We ran GGA-PBEsol on Ag1 Cu7 in Fm-3m (remark: without LO-TO splitting) and found that its top zone-centre optical mode is 270 1/cm.
We ran PET-OMAD-S (machine-learned potential) on Al2 As1 Cu1 Se2 in I-4m2 (remark: without LO-TO splitting) and found that its top zone-centre optical mode is 386 1/cm.
We ran MACE-MPA-0 (machine-learned potential) on D03 Fe3Ge (+1.2% uniaxial strain along [111]) (remark: without LO-TO splitting) and found that its top zone-centre optical mode is 245 1/cm.
We ran GGA-PBEsol on In1 Ti2 in Cmcm (-1.5% biaxial strain in the (001) plane) (remark: without LO-TO splitting) and found that its top zone-centre optical mode is 288 1/cm.
When L12 NiPt3 in Pm-3m is calculated with r²SCAN (remark: without LO-TO splitting), the top zone-centre optical mode is 201 1/cm.
We ran r²SCAN on Ag3 Zr2 in P4/nmm (+1% biaxial strain in the (100) plane) (remark: without LO-TO splitting) and found that its top zone-centre optical mode is 215 1/cm.
When ordered InP0.75As0.25 in P3m1 (+2.4% uniaxial strain along [0001], other dimensions held) is calculated with GFN1-xTB (tight binding) (remark: without LO-TO splitting), the top zone-centre optical mode is 329 1/cm.
We ran r²SCAN on Ag1 Al1 Sn1 in F-43m (on the lattice of PtAlSn) (remark: without LO-TO splitting) and found that its top zone-centre optical mode is 221 1/cm.